- IrGaGe2 (space group Cmcm): r²SCAN resistivity × MFP, worst axis 72.1 ×10⁻¹⁶ Ω m²
- Al₂FeIr (space group P4/mmm, no. 123): r²SCAN resistivity × MFP, worst axis 35.4 ×10⁻¹⁶ Ω m²
- Pt3Pb2Se2 (space group Cmcm): r²SCAN resistivity × MFP, worst axis 65.0 ×10⁻¹⁶ Ω m²
- AgPd₆Rh (space group C2/m, no. 12): r²SCAN resistivity × MFP, worst axis 11.9 ×10⁻¹⁶ Ω m², current spin polarisation P 35 %
- CoCu₂Sc₅ (space group Pbam, no. 55): r²SCAN resistivity × MFP, worst axis 37.8 ×10⁻¹⁶ Ω m², current spin polarisation P -1 %
- AlCu₃Y₂ (space group Fmmm, no. 69): r²SCAN resistivity × MFP, worst axis 13.8 ×10⁻¹⁶ Ω m²
- Mg₂Pd₂Sn (space group Immm, no. 71): r²SCAN resistivity × MFP, worst axis 20.1 ×10⁻¹⁶ Ω m²
- AgLa₂Mg₁₆ (space group R3m, no. 160): r²SCAN resistivity × MFP, worst axis 28.5 ×10⁻¹⁶ Ω m²